DFT results

When KDyVCl6 (space group P-31c) is calculated with r²SCAN+U+rVV10, the barycentre of the filled part of the Cl 3p band referenced to the valence band edge E<sub>v</sub> is -3.48 eV.